We ran PBEsol on N substituting for C (site 4 of 4) in Si8C5Ge3 in P-4 (1 in 10) (remark: doubtful) and found that its substitution energy is -0.49 eV. When chromium incorporated on the nickel sublattice in NiCo2S4 in I4_1/amd (site fraction 1/4) is calculated with r2SCAN (remark: doubtful: it includes the strain energy of another functional's geometry), the substitution energy is 0.09 eV. We ran PET-OMat-S+D3(BJ) (machine-learned potential) on germanium incorporated on the aluminum sublattice in Cu2GaAlS4 in I-4 (site fraction 1/4) and found that its substitution energy is 2.69 eV. When Fe substituting for Si in TaSiC2 in P63mc (1 in 8) is calculated with PBE, the substitution energy is 1.23 eV. When Ti substituting for Cr in LaCrO3 in R-3c (1 in 8) is calculated with PBEsol, the substitution energy is -2.18 eV. When Mg substituting for As in K2As2SnS6 in P-3 (1 in 6) is calculated with r2SCAN+rVV10 (remark: doubtful: it includes the strain energy of another functional's geometry), the substitution energy is -0.05 eV. When tungsten incorporated on the titanium sublattice in C49-TiSi2 (site fraction 1/10) is calculated with LDA, the substitution energy is 1.89 eV. We ran r2SCAN on In substituting for Zn in HgZnS2 in P3m1 (1 in 9) and found that its substitution energy is 1.15 eV. We ran PBEsol on carbon incorporated on the germanium sublattice (site 1 of 4) in SnSi3Ge4 in P1 (site fraction 1/16) and found that its substitution energy is 1.82 eV. When silver incorporated on the palladium sublattice in PdSe2 in Pa-3 (site fraction 1/8) is calculated with SevenNet-l3i5 (machine-learned potential), the substitution energy is 0.53 eV. We ran PBEsol on Mg substituting for Ag (site 3 of 3) in Ag3Sb in Pmm2 (1 in 24) (remark: doubtful: it includes the strain energy of another functional's geometry) and found that its substitution energy is -0.68 eV. We ran PBE+D3(BJ) on arsenic incorporated on the carbon sublattice in ZnSiCS in R3m (site fraction 1/7) (remark: doubtful: it includes the strain energy of another functional's geometry) and found that its substitution energy is -0.95 eV. When copper incorporated on the cobalt sublattice (next to 6 Co, 1 Ge and 6 Si) in Co4GeSi3 in R3 (site fraction 1/16) is calculated with PBEsol, the substitution energy is 1.42 eV. We ran r2SCAN on silver incorporated on the lead sublattice in La4Pb3 in I-43d (site fraction 1/12) and found that its substitution energy is 2.15 eV. We ran PET-OMAD-S+D3(BJ) (machine-learned potential) on arsenic incorporated on the selenium sublattice (next to 1 Cd, 2 Hg and 1 Zn) in Cd2ZnHgSSe3 in Pm (site fraction 1/12) and found that its substitution energy is 1.41 eV. When Sb substituting for Cd in CdZn2S3 in P3m1 (1 in 4) is calculated with PBEsol+D3 (remark: doubtful: it includes the strain energy of another functional's geometry), the substitution energy is 2.65 eV.